Task: estimate the GGA-PBE result for V2O3 (Pnma) (on the lattice of Ti2O3).
Answer: nearest-neighbor distance averaged over all atoms 2.014 Å and ⟨d⟩ from the V site to its 7 NNs 2.101 Å